First-principles data

RuPt (P-6m2), at 8 GPa by SevenNet-0 (machine-learned potential) -> volume per atom 14.5 A^3/atom
cubic ordered Ga₀.₂₅Al₀.₇₅N (No. 215) by PET-OMat-S (machine-learned potential) -> volume per atom 10.9 A^3/atom
rhombohedral WHf₄C₅ (No. 166), biaxial ε_∥ = +0.5%, (0001) plane by DFT-PBEsol -> volume per atom 11.8 A^3/atom
monoclinic SnTiS₂Se₂ (No. 12) by PBE+D3(BJ) -> volume per atom 22.2 A^3/atom